{"formula": "monoclinic vanadium oxydifluoride", "sg": "Cc", "case": "Fe_V, 1 in every 8 substituted", "xc": "DFT (PBEsol)", "unit-cell parameter a [Å]": 9.144, "b [Å]": 5.300, "c [Å]": 5.300, "d_avg (doped site to nearest atom) [Å]": 1.772, "change in average atomic volume [%]": 1.176}